DFT results

Task: estimate the ωB97M-V//r²SCAN+rVV10 with a CCSD(T) cluster correction result for the reaction O-SiCl3* + H2O → O-SiCl2(OH)* + HCl (co-reactant's ligand exchange; following O-H* + SiCl4 → O-SiCl3* + HCl; the grafted Si is bonded to one O of the surface) on α-cristobalite SiO2(101) with single silanols (one OH per surface Si) at 4.9 per nm² (1.63 nm² supercell) (remark: not checked against measurements).
Answer: adsorption energy prior to reaction, negative for binding -0.68 eV, E(separated products) − E(separated reactants) -0.34 eV, reaction energy excluding product desorption (separated reactants to adsorbed products) -0.80 eV and E_des of the gaseous product 0.45 eV

Q: What does r²SCAN+rVV10 give for SiMe2(NMe2)2 adsorbed on bare Cu(111) (coverage 1.14 per nm², intact) (remark: this method missed its lab check)?
A: The adsorbate binding energy Eb (more negative = stronger binding) is -1.15 eV.

Task: estimate the CCSD(T)//ωB97X-D3(BJ) result for H atom loss from gaseous Rh(O)H to form RhO (remark: not checked against measurements; some of this molecule's thresholds have a large triples correction).
Answer: energy required to break the bond at T = 0 K 2.60 eV

Q: What does HSE06 ΔSCF on r²SCAN geometries give for an O atom (neighbours Ga at 1.86 Å (which has 4 O), Zn at 2.05 Å (5 O), Ga at 2.06 Å (3 O), In at 2.36 Å (5 O); 2.63 Å from the defect) at an O vacancy (charge 0; the missing O was bonded to 2 In, 1 Ga and 1 Zn; nearest metals Ga at 1.5 Å, Zn at 2.2 Å, In at 2.3 Å, In at 2.8 Å and Ga at 3.3 Å) in amorphous InGaZnO4 (cooled at 270 K/ps) (remark: not checked against measurements; a learned potential made the glass)?
A: The ΔEB(O 1s) with respect to the pristine-film O average is -0.03 eV.

Q: What does ωB97M-V/SMD//B3LYP-D4 give for the splitting of the Ge–N bond of Ge(OH)3-NH2 (a molecular model of the oxidised surface of germanium nitride) on reaction with H3PO4 in water (extra explicit waters: 3, etchant: 1 M, mechanism: associative) (remark: this method missed its lab check; the change with temperature is unreliable)?
A: The Gibbs energy of activation at 80 °C taken as the largest increase from the reactants or any preceding minimum is 41.7 kJ mol⁻¹, the log10 of the per-bond transition state theory rate in s⁻¹ at 80 °C in 1 M etchant is 6.7, the Gibbs energy of activation at 160 °C taken as the largest increase from the reactants or any preceding minimum is 41.5 kJ mol⁻¹ and the log10 of the per-bond transition state theory rate in s⁻¹ at 160 °C in 1 M etchant is 8.0.

Q: What does rev-vdW-DF2 give for subsurface interstitial N under the Ru(0001) surface (the most weakly bound atom of an adsorbed layer of 10.5 N atoms/nm² (6 per cell), with the others left on the surface, most stable site 2.15 to 4.3 Å deep)?
A: The maximum host displacement Δr_max due to all N atoms in the cell is 0.24 Å and the host-lattice strain energy per cell due to all N atoms is 1.69 eV.

Task: estimate the PBEsol on r²SCAN geometries result for Se substituting for Nb at the unstable stacking fault for 1/2[1-11] slip on (110) in Nb (niobium metal) in Im-3m (remark: not checked against measurements).
Answer: segregation energy at the site closest to the fault plane (negative = bound) -0.413 eV

Q: What does transition-state theory on r²SCAN+rVV10 give for the reaction Mo(MeCp)(CO)2(NO) → Mo(MeCp)(CO)(NO)* + CO (Mo(MeCp)(CO)2(NO) = dicarbonyl(methylcyclopentadienyl)(nitrosyl)molybdenum) at a full inhibitor layer of aniline (bound by aniline + OH* → C6H6N* + H2O; 4.5 per nm²) on a-Al2O3 with an OH site density of 7.2 sites/nm² (at a gas pressure of 10 Pa, in a 1.11 nm² simulation cell) (remark: not checked against measurements; a structure isn't fully relaxed; a surface atom is drawn up, over an unknown barrier; from a constrained structure, not a true saddle; one patch of a glass that a learned potential made; the final products' energy is unknown; the slab has a lower form; with estimated vibrations)?
A: The log10 of the net rate per site in s⁻¹ at 150 °C, ignoring competing reactions is -70.3, the log10 of the net rate per site in s⁻¹ at 250 °C, ignoring competing reactions is -57.4 and the log10 of the net rate per site in s⁻¹ at 350 °C, ignoring competing reactions is -48.6.

Q: What does r²SCAN+rVV10 give for the reaction C4H12NOSi* + H2 → C4H13NOSi + H* at a full inhibitor layer of bis(dimethylamino)dimethylsilane (bound by SiMe2(NMe2)2 + H* → SiC4H12N* + C2H7N; 2.3 per nm²) on hydroxylated monoclinic ZrO2 (-111) surface with a bridging OH density of 4.5 nm⁻² (surface cell area 1.33 nm²) (remark: this method missed its lab check on layers' densities and losses)?
A: The final-state energy with products adsorbed, relative to reactants at infinite separation is 1.47 eV.

Task: estimate the HSE06-D3(BJ)//r²SCAN+rVV10 with a CCSD(T) cluster correction result for the etch step (*O)(*Si)(*SiH)SiF + HF(g) + H2O(g) → (*Si)(*SiH)SiF2···*OH + H2O(g) (HF adding across the Si-O back bond, with H2O as the proton's relay; O inserted in one of its back bonds) on Si(100)-(2×1), with one H on each dimer atom (1.18 nm² cell) (remark: not checked against measurements).
Answer: coadsorption energy E_coads of both reactant molecules (negative = bound) -0.76 eV, net energy change from isolated reactants to isolated products 0.59 eV and final-state energy relative to the separated reactants (products still adsorbed) -0.10 eV

Q: What does r2SCAN give for SnO2:Sb (P42/mnm, 4.17% of the Sn sublattice, [Sb] = 1.1×10²¹ cm⁻³) (periodic neutral impurities, r2SCAN lattice of the undoped host, spin-orbit coupling neglected) (remark: not checked against measurements)?
A: The impurity potential seen by electrons 1.50 eV from EC at a crystal momentum transfer of 0.65 Å⁻¹ (rms matrix element × V_cell) is 92 eV Å³.

Q: What does rev-vdW-DF2 give for RuCp2 adsorbed on bare Ir(111) (coverage 0.98 per nm², intact) (remark: the same calculation in r2SCAN+rVV10 missed its lab check; partly dissociated, with a bond stretched by over 18%; at best metastable, as a reacted form is lower in r2SCAN+rVV10)?
A: The adsorbate binding energy Eb (more negative = stronger binding) is -1.32 eV.

Q: What does RPBE//r²SCAN+rVV10 give for the etch reaction NiO(s) + 2 Hacnac(g) → Ni(acnac)2(g) + H2O(g) (acnac = 4-iminopent-2-en-2-olate) of bulk solid NiO in Fm-3m (remark: only r2SCAN+rVV10 has a lab check's verdict)?
A: The energy of the overall reaction per atom removed is -0.96 eV.

Task: estimate the r2SCAN result for N on the O site next to C on the O site in monoclinic hafnia in P21/c (defect charge +3, O site with CN = 3, host d(O–Hf) = 2.04–2.14 Å).
Answer: Bader charge on a single Hf atom at 2.2 Å from the defect centre 2.57 e, Bader charge on a single O atom at 2.5 Å from the defect centre -1.31 e, Bader charge on a single Hf atom at 2.6 Å from the defect centre 2.59 e, Bader charge on a single O atom at 2.6 Å from the defect centre -1.34 e, mean Bader charge on 2 O atoms at 2.7 Å from the defect centre -1.31 e and Bader charge on a single O atom at 2.8 Å from the defect centre -1.36 e

Task: estimate the scalar-relativistic r²SCAN result for an isolated system of one neutral titanium atom and one neutral krypton atom (spin treatment: unrestricted, state: lowest found).
Answer: number of excess majority-spin electrons at a distance of 1.5 Å 2, number of excess majority-spin electrons at a distance of 1.6 Å 2, number of excess majority-spin electrons at a distance of 1.8 Å 2, number of excess majority-spin electrons at a distance of 2 Å 4, number of excess majority-spin electrons at a distance of 2.2 Å 4 and number of excess majority-spin electrons at a distance of 2.4 Å 4

Q: What does B2GP-PLYP-D3(BJ)//ωB97X-D3(BJ) give for the gas-phase dissociative electron attachment e⁻ + SnMe3(O2CH) → SnMe3⁻ + O2CH (remark: not checked against measurements)?
A: The thermochemical threshold at 0 K is 2.87 eV.

Task: estimate the r²SCAN+rVV10 result for an MFM capacitor at V = 0 (film: Pca21 ZrO2 (001), both electrodes: MoN (0001) with Mo termination) (film: 8 cation layers, single domain, electrodes: NiAs-type MoN strained to film, interfaces: abrupt, polarization reference: cubic fluorite) (remark: not checked against measurements).
Answer: average out-of-plane polar cation–anion displacement in the bulk 0.29 Å

Task: estimate the r²SCAN+rVV10//rev-vdW-DF2 result for loss of one H atom from adsorbed HN(CH3)2 to the surface, forming N(CH3)2* and H*, on Si-terminated Mo5Si3(110) (remark: not checked against measurements).
Answer: reaction energy for separately adsorbed reactants and products -0.78 eV

Q: What does scalar-relativistic MP2 give for an isolated system of one neutral neon atom and one neutral tantalum atom (lowest state found, E(AB) − E(A) − E(B)) (remark: not checked against measurements; lacks spin-orbit coupling, which matters here)?
A: The E_int at R = 1.4 Å is 13.38 eV, the E_int at R = 1.5 Å is 8.629 eV, the E_int at R = 1.6 Å is 5.677 eV, the E_int at R = 1.8 Å is 2.480 eV, the E_int at R = 2 Å is 1.165 eV and the E_int at R = 2.2 Å is 0.639 eV.

Q: What does PBEsol give for Al2 Ge2 Y1 in P-3m1 (r²SCAN geometry)?
A: The areal ballistic conductance for transport normal to the (0001) plane is 0.158 ×10¹⁵ S/m², the areal ballistic conductance for transport normal to the (10-10) plane is 0.506 ×10¹⁵ S/m², the areal ballistic conductance for transport normal to the (11-20) plane is 0.514 ×10¹⁵ S/m² and the areal ballistic conductance for transport normal to the (10-11) plane is 0.454 ×10¹⁵ S/m².

Task: estimate the LAK result for Zr5Pb3Te in P63/mcm (r2SCAN structure).
Answer: ⟨vF⟩ 4.01 ×10⁵ m/s

Q: What does LDA on r²SCAN+rVV10 geometries give for strontium replacing hafnium paired with a vacancy of oxygen at the 180-degree domain wall on (010) in polar orthorhombic (Pca21) HfO2 (for a complex in the 0 charge state at (0, 0, 0) and (0.25, -0.25, -0.25) of the nonpolar parent cell, one per 53 Å² of wall, 3-fold oxygen site, tetragonal distortion unreversed, polar layers in registry) (remark: not checked against measurements; the defect's form is only metastable; the defect changes its form as the wall passes)?
A: The magnitude of the energy change of the defect from one domain to the other is 0.369 eV.

Task: estimate the r²SCAN-D4//ωB97X-D3(BJ) result for the gas-phase dissociative electron attachment e⁻ + BMe2(NSi2H6) → BMe2⁻ + NSi2H6 (remark: not checked against measurements).
Answer: thermochemical threshold at 0 K 5.52 eV

Q: What does HISS give for a Si dangling bond (backed by two O and one Si) with B in place of the Si near the interface of SiO2 on Si0.75Ge0.25(110) strained to Si (d_int = 1.4 Å (in a-SiO2, from interface #1)) (remark: one site in one model; shallow levels aren't counted)?
A: The defect charge q stable over the whole Si0.75Ge0.25 bandgap is 0.00 e.

Task: estimate the optB88-vdW//rev-vdW-DF2 result for the Al5 W1(10-11) surface in P6322 (outer planes as cut: Al/Al/W/Al at depths of 0.0/0.3/0.6/1.0 Å) (remark: not checked against measurements).
Answer: vacuum work function 4.3 eV

Task: estimate the binary-encounter-Bethe (BEB) theory on Hartree-Fock orbitals with an ωB97M-V threshold result for gaseous SiMe3(OH) (name: hydroxytrimethylsilane) (remark: not checked against measurements).
Answer: kiz (Maxwellian, Te = 2 eV) 1.9e-16 m³/s, kiz (Maxwellian, Te = 3 eV) 1.8e-15 m³/s, kiz (Maxwellian, Te = 5 eV) 1.4e-14 m³/s and kiz (Maxwellian, Te = 10 eV) 8.4e-14 m³/s

Q: What does LAK + defect scattering theory give for a Pd-on-Si antisite defect in Pd2Si (palladium silicide) in P-62m (crystallographic Si site with multiplicity 1 and Wyckoff letter b) (remark: not checked against measurements; the crystal distorts easily, so it may depend on the cell; may not be converged with the cell's size; a host atom left its site as it relaxed; may depend on the cell's size)?
A: The orientationally averaged specific residual resistivity (dilute limit) is 80.3 μΩ cm per at.%.

Q: What does scalar-relativistic r²SCAN give for an isolated system of one neutral scandium atom and one neutral ruthenium atom (lowest-energy state found, classical scattering from the repulsive branch, as a function of c.m. collision energy) (remark: not checked against measurements)?
A: The σm at 100 eV is 3.61 Å², the σm at 300 eV is 2.36 Å², the σm at 1000 eV is 1.33 Å² and the σm at 3000 eV is 0.670 Å².

Task: estimate the r²SCAN with HSE06 band edges result for La on the Si site in ordered Ge0.25Si0.75 in P-4m2 (ordered alloy, 2g site coordinated by 2 Si and 2 Ge, mean distance 2.38 Å) (remark: a charge may not be stable; such peaks were too low in GaN; this method missed its lab check on levels).
Answer: peak photon energy emitted if hole capture by the -1 charge state is radiative 0.44 eV

Task: estimate the r²SCAN+rVV10 result for the P21/c monoclinic phase of HfO2 with Si dopants occupying 6.25% of cation sites (in-plane cell vectors of the polar phase's (001) plane scaled by -2% biaxial strain, own orientation of lowest energy, one special quasi-random Hf30Si2O64 cell).
Answer: β 97.7 °, V/N_cation 33.22 Å3 and (σxx + σyy)/2 with z along the plane normal, tensile positive -5.3 GPa

Task: estimate the r2SCAN result for wurtzite Al0.67Sc0.33N with compensating vacancies on 2.08% of the cation sites and compensating vacancies on 2.08% of the N sites (stress-free, one quasi-random Al31Sc16N47 cell) (remark: the same calculation in r2SCAN+rVV10 missed its lab check).
Answer: kt² 21.5 %

Task: estimate the LC-ωPBE-D3(BJ)/SMD//B3LYP-D4 result for the bond-cleaving attack of HF, accompanied by H3PO4, on the Si–N bond of the Si3N4 cluster model Si(NHSiH3)3-NH2 in water (1 M pre-complexed etchant, +3 explicit H2O, associative route) (remark: this method missed its lab check; ωB97M-V's Si-N barriers are far below those from measured etch rates).
Answer: Δ‡G at 25 °C (greatest increase from the reactants or any preceding local minimum, counting those off the path) 73.5 kJ mol⁻¹ and lg(k/s⁻¹) per bond from Eyring theory at 25 °C and c(preassociated etchant) = 1 mol/L -0.1